- Bi<sub>2</sub>OSe<sub>2</sub> (Ibam, #72): r²SCAN+rVV10 minimum bismuth–oxygen bond distance d<sub>min</sub> 2.35 Å, minimum bismuth–selenium bond distance d<sub>min</sub> 2.79 Å
- CuHg<sub>2</sub>BSe<sub>4</sub> (I-4, #82): r²SCAN minimum boron–selenium bond distance d<sub>min</sub> 2.08 Å, minimum copper–selenium bond distance d<sub>min</sub> 2.40 Å, minimum mercury–selenium bond distance d<sub>min</sub> 2.66 Å
- SrFe3(P2O7)2 (P21/c): r²SCAN+U minimum phosphorus–oxygen bond distance d<sub>min</sub> 1.51 Å, minimum iron–oxygen bond distance d<sub>min</sub> 2.08 Å, minimum strontium–oxygen bond distance d<sub>min</sub> 2.58 Å
- Y<sub>2</sub>ZnMnO<sub>6</sub> (P2<sub>1</sub>/c, #14): r²SCAN+U minimum manganese–oxygen bond distance d<sub>min</sub> 1.90 Å, minimum zinc–oxygen bond distance d<sub>min</sub> 2.05 Å, minimum yttrium–oxygen bond distance d<sub>min</sub> 2.24 Å
- lead sesquioxide (Pb<sub>2</sub>O<sub>3</sub>) (R-3, #148): r²SCAN minimum lead–oxygen bond distance d<sub>min</sub> 2.18 Å
- ilmenite-type NaMgCl<sub>3</sub>: r²SCAN minimum magnesium–chlorine bond distance d<sub>min</sub> 2.49 Å, minimum sodium–chlorine bond distance d<sub>min</sub> 2.72 Å
- BaBiO<sub>2</sub>I (Cmcm, #63): r²SCAN minimum bismuth–oxygen bond distance d<sub>min</sub> 2.22 Å, minimum barium–oxygen bond distance d<sub>min</sub> 2.67 Å, minimum barium–iodine bond distance d<sub>min</sub> 3.60 Å
- LiLa<sub>4</sub>AuO<sub>8</sub> (Cmmm, #65): r²SCAN minimum gold–oxygen bond distance d<sub>min</sub> 2.01 Å, minimum lithium–oxygen bond distance d<sub>min</sub> 2.05 Å, minimum lanthanum–oxygen bond distance d<sub>min</sub> 2.39 Å